Calculations on CH3CH2C(C)O* → CH3CHC(C)O* + H* on Mo(321) with harmonic transition-state theory on optB88-vdW//rev-vdW-DF2 (remark: the same calculation in rev-vdW-DF2 missed its lab check on barriers) yield a log10(k_1/s⁻¹), forward step, T = 200 °C of 8.0, a log10(k_1/s⁻¹), forward step, T = 300 °C of 8.8, a log10(k_1/s⁻¹), forward step, T = 400 °C of 9.5 and a log10 k_b (s⁻¹ per site, unit coverages) at 300 °C of 6.5.
With r2SCAN+rVV10, we obtain for a C atom (in CH3; bonded to 3 H, and to Ir of the surface) of the adsorbed product of the step GaMe3 → GaMe2* + Me* on clean Ir(111) surface (θ = 0.98 nm⁻²) (remark: the product may have lower forms) a bond length d(C-H) of 1.09 Å, an adsorbate–substrate bond distance d(C–Ir) of 2.11 Å and a vertical position with respect to the top non-H surface atom prior to adsorption of 2.2 Å.
With r²SCAN, we obtain for polar orthorhombic (Pca21) Hf0.5Zr0.5O2 with Gd on 12.5% of the cation sites and compensating vacancies on 3.12% of the O sites (stress-free, one quasi-random Hf14Zr14Gd4O62 cell, single domain, axis 1 the long one and 3 along the polarization as counted from fluorite) (remark: not checked against measurements) an elastic constant C11 of 315 GPa, an elastic constant C22 of 371 GPa, an elastic constant C33 of 375 GPa, an elastic constant C23 of 129 GPa, an elastic constant C13 of 108 GPa and an elastic constant C12 of 136 GPa.
Calculations on a surface Al atom (bonded to 3 O, and to O of the adsorbate; 0.6 Å below the adsorbate-free surface's top heavy atom) beside reacted H2O (split into OH (on Al) and H (on O)) on bare, unpassivated amorphous Al2O3 (θ = 0.90 nm⁻²) with r2SCAN ΔSCF on r2SCAN+rVV10 geometries (remark: one small patch, and a learned potential made the glass; other products may be lower) yield an Al 2p3/2 relative binding energy (substrate line set to zero) of 0.16 eV, an initial-state contribution to the Al 2p3/2 core-level shift relative to the substrate peak of -0.27 eV and a final-state (screening) contribution to the Al 2p3/2 binding energy shift from the substrate line of 0.43 eV.